[RPBE] SiO2 on Si0.75Ge0.25(001) strained to Si, Si dangling bond (backed by two Si and one Ge, a model of the Pb1 centre) near the interface, 1.0 Å into the Si0.75Ge0.25 from interface 1, total charge 0, reaction: Si-F + H2O → Si-OH + HF (remark: one path at one site in one model; not checked against measurements): relative energy of the initial configuration (zero: neutral passivated defect alone + gaseous H2O) = 0.53 eV, FS energy vs. lone neutral passivated center and H2O(g) = 0.86 eV
[r²SCAN] unsaturated bond on a Ga atom bonded to three N atoms, close to the interface of SiO2 on the polar faces of Al0.25Ga0.75N, 0.6 Å into the Al0.25Ga0.75N from interface 1, the metal face, (0001), of Al0.25Ga0.75N against SiO2, total charge 0, reaction: among the atoms of Ga-H + H2O, a step that breaks Ga-H, Ga-O and O-H and forms Al-O, Ga-O and H-H (remark: one path at one site in one model; may include a change elsewhere in the stack; not checked against measurements): relative energy of the initial configuration (zero: neutral passivated defect alone + gaseous H2O) = -1.55 eV, FS energy vs. lone neutral passivated center and H2O(g) = -0.62 eV
[HISS] O₂Si≡Si• centre near the SiO2/Si(001) interface, model 2, 0.9 Å into the amorphous SiO2 from interface 1, total charge 0, reaction: Si-Cl + H2O → Si-OH + HCl (remark: one path at one site in one model; not checked against measurements): relative energy of the initial configuration (zero: neutral passivated defect alone + gaseous H2O) = -0.08 eV, ETS − [E(neutral passivated site) + E(H2O, gas)] = 1.45 eV, FS energy vs. lone neutral passivated center and H2O(g) = -0.31 eV